With r²SCAN, we obtain for cubic Y$_4$Ir$_7$Pb$_6$ (Im$\bar{3}$m) a calculated density of 14.00 g/cm³, an average nearest-neighbor distance ⟨d$_{NN}$⟩ of 2.858 Å, a lattice parameter a of 8.873 Å and a mean distance between the lead site and the 5 closest atoms of 2.774 Å.
Calculations on monoclinic TlCuO (P2$_1$/m) with r²SCAN yield a calculated density of 8.202 g/cm³, an average nearest-neighbor distance ⟨d$_{NN}$⟩ of 2.027 Å, a lattice parameter a of 6.128 Å, a lattice parameter c of 6.240 Å, a β (conventional cell) of 110.3 deg and an avg. 1NN shell distance (Tl site) of 2.903 Å.